First-principles data

Q: What does harmonic transition-state theory on r2SCAN+rVV10//rev-vdW-DF2 give for NH3* + Cl* -> NH2* + HCl* on Al/Ni-terminated NiAl (110) (remark: the same calculation in rev-vdW-DF2 missed its lab check on barriers)?
A: The log10 of the forward rate constant in site⁻¹ s⁻¹ at 200 °C and unit coverages is -3.4, the log10 of the forward rate constant in site⁻¹ s⁻¹ at 300 °C and unit coverages is -0.7, the log10 of the forward rate constant in site⁻¹ s⁻¹ at 400 °C and unit coverages is 1.1 and the log10 of the reverse rate constant in s⁻¹ at 300 °C, per site at unit coverages is 10.7.

Q: What does scalar-relativistic ωB97M-V give for an isolated Li⁰–Cs⁰ atom pair (head-on approach along the lowest potential curve found, at the stated c.m. energy) (remark: not checked against measurements)?
A: The apsis of the collision at 1000 eV is 0.3445 Å and the apsis of the collision at 3000 eV is 0.2094 Å.

Q: What does r2SCAN+rVV10 give for the reaction MoO2Cl2 → MoO2Cl* + Cl* at a full inhibitor layer of butanethiol (bound by BuSH + OH* → C4H9S* + H2O; 3.3 per nm²) on amorphous HfO2 with 6.7×10¹⁴ OH/cm² (simulation cell cross-section 1.19 nm²) (remark: not checked against measurements; from a constrained structure, not a true saddle; one patch of a glass that a learned potential made)?
A: The transition-state level, with the zero of energy at the separated reactants is -0.73 eV, the energy barrier with respect to the adsorbed state is 0.51 eV and the transition-state destabilization by the inhibitor (positive if raised), inhibited minus uninhibited surface at their respective best sites is 1.00 eV.

Task: estimate the optB88-vdW//rev-vdW-DF2 result for Al(C2H5)3 adsorbed on the Al-terminated θ-CuAl2(001) surface (remark: the same calculation in rev-vdW-DF2 missed its lab check).
Answer: adsorption energy (negative values indicate binding) -1.29 eV and formation energy relative to Al(s), CH4(g) and H2(g) 2.91 eV